rev-vdW-DF2 gives Ga2 Ni1 S5 Sc1 (No. 156) a net magnetic moment of 0.00 μB per atom.